Simulation summary

- amorphous InGaZnO4, O atom (of a hydroxyl; neighbours Zn at 1.98 Å (which has 5 O), Zn at 2.14 Å (5 O), In at 2.36 Å (6 O); H at 0.967 Å; 0.97 Å from the defect) at interstitial H (charge -1; as a hydroxyl; nearest metals Zn at 2.5 Å, Zn at 2.5 Å, Ga at 2.7 Å, In at 2.9 Å and Ga at 3.0 Å): r2SCAN meta-GGA (remark: not checked against measurements; a learned potential made the glass; it may ionize in a larger cell; metals trap two of the electrons, and in HSE06 such forms are almost never as stable as charge +1; without the cell's charged background, about 0.2 eV higher per unit of positive charge; with the core hole its sign may differ) initial-state O 1s binding-energy shift (relative to its element's mean in the defect-free film) 0.41 eV, initial-state O 1s binding-energy shift (relative to the same atom without the defect) 0.98 eV